- hexagonal Ru3Rh (P-6m2), -0.5% biaxial strain in the (0001) plane: DFT (PBE) lattice constant a 2.709 Å, lattice constant c 8.655 Å
- Ga2AlP3 (P3m1), neutral P-on-Ga antisite (site 1 of 2), 24-atom cell, from the pure elements: DFT (PBEsol) defect formation energy 2.4 eV
- tetragonal NaLi2TlTe3 (P4/mmm): DFT (PBE) energy of formation -0.5 eV per atom
- rhombohedral SnGe4STe4 (R3m), (11-20) surface plane, slab thickness = 4.2 Å: DFT (PBEsol) surface energy 0.3 J/m²
- monoclinic WMoSe4 (C2/m), 2D slab, 2-layer-thick film: r²SCAN+D3(BJ) mean distance to the nearest neighbour 2.527 Å, height between the outermost atoms 9.875 Å, mean spacing of the layers 6.549 Å
- alpha-Mg: DFT (LDA) lattice constant a 3.138 Å, lattice constant c 5.090 Å, density 1.859 g/cm³, mean distance to the nearest neighbour 3.124 Å, mean distance from Mg to its 12 nearest neighbours 3.131 Å [expt.: a = 3.209, c = 5.209 Å (hcp), density = 1.74 g/cm³ (cast)]
- monoclinic SnPtS2Se2 (P2/m): DFT (LDA) volume 21 Å³ per atom
- hexagonal MoSeTe (P63mc), 2D slab, 1 ML: HSE06@PBE theoretical band gap 1.7 eV
- orthorhombic Mg2BeB2O6 (Pnn2): DFT (PBEsol) mean distance from Be to its 6 nearest neighbours 1.963 Å
- hexagonal Zn2Mn3O8 (P63mc), aluminum atom occupying a zinc lattice site (4-fold site), substitution level 1/4: PBE+U theoretical widest gap near the Fermi level 0.825 eV, theoretical gap between filled and empty levels 0.000 eV
- CsCl-type SiCo (Pm-3m): DFT (PBE) volume 11 Å³ per atom
- monoclinic Ti2HfCN2 (Cm), neutral missing nitrogen atom (next to 3 Hf and 3 Ti), (11-20)-oriented, in-plane biaxial strain of -1.5%, supercell size 24 atoms: DFT (PBEsol) density of states within about 0.4 eV of the Fermi level 0.332 states/eV per atom
- trigonal Ge3Sn (P3m1), (11-20) surface plane, 4.2 Å slab, dangling bonds saturated with H: WC ionization potential 5.3 eV
- rhombohedral YAlO3 (R-3c): DFT (r2SCAN) theoretical band gap 5.7 eV
- Cs2NF, (100)-oriented film, ca. 7 Å thick, in the ordered crystal's own setting: DFT (PBEsol) electron affinity 3.4 eV
- MoSSe, 2D slab: hybrid DFT (HSE06) (remark: doubtful) electron affinity 3.5 eV